Simulation summary

marcasite P₂Ru | r²SCAN | ε_s 28
Ca₃CoNb₂O₉ (space group P2₁/c) | r2SCAN+U and HSE06 | ε_s 29 [measured: Ca3CoNb2O9 (phase not stated): static permittivity 29 (ceramic, at microwave frequency)]
IrO₆Y₃ (space group R3̄) | r²SCAN | ε_s 13
C₈H₇O₉Tb (space group P1̄) | r2SCAN and r2SCAN+rVV10 | ε_s 5
CaLa₂N₆Ta₂ (space group I4/mmm) | r²SCAN | ε_s 73
painite (Al₉BCaO₁₈Zr) | r²SCAN | ε_s 12
La2ZnO4 (space group Pnma) | r²SCAN | ε_s 15
S₃Sr (space group P4̄2₁m) | r²SCAN | ε_s 13
C14H14CoN8O2 (space group P21/c) | r2SCAN+rVV10 and HSE06 | ε_s 4
BrInO₃Te (space group P2₁/c) | r2SCAN and r2SCAN+rVV10 | ε_s 13
alpha-MnNaO₂ (space group C2/m) | r2SCAN+U and HSE06 | ε_s 10
NH4V3O7 (space group P-1) | r2SCAN+U+rVV10 and HSE06 | ε_s 12
sinhalite (AlBMgO₄) | r²SCAN | ε_s 8
AuO₂Rh (space group P6₃/mmc) | r²SCAN | ε_s 14
BaIn₂Te₄ (space group I422) | r2SCAN and r2SCAN+rVV10 | ε_s 12
O₆Sc₂Sr₃ (space group I4/mmm) | r²SCAN | ε_s 25
MnSc2TiO6 (space group R3) | r2SCAN+U and HSE06 | ε_s 21
MgO₁₃Te₆ (space group R3̄) | r²SCAN | ε_s 24
As₃NaZn₄ (space group R3̄m) | r²SCAN | ε_s 34
KLi6TaO6 (space group R-3m) | r²SCAN | ε_s 11
melilite-type Eu₂MnO₇Si₂ | PBEsol+U | ε_s 10
hexagonal elpasolite Cs2NaAlF6 (space group R-3m) | r²SCAN | ε_s 6
La₂O₄SeSi (space group Pbcm) | r²SCAN | ε_s 25
Ag₂GeS₃ (space group Cc) | r²SCAN | ε_s 11